Calculated properties

## Y4SnAsSe2 (P2/m)
r2SCAN+rVV10 results
unscreened Drude plasma energy: 3.65 eV
lowest plasmon frequency: 15.74 eV
solar absorptance αs (opaque): 63 %
visible light transmittance of a 10 nm film: 46 %
hyperbolic bandwidth: 0.00 eV
⟨ε2^inter⟩ (800–2500 nm): 5.6

## trigonal TlNiAsBr6 (P312)
r2SCAN+U+rVV10 results
absolute value of the spin moment μS at the Ni site (SOC included): 1.63 μB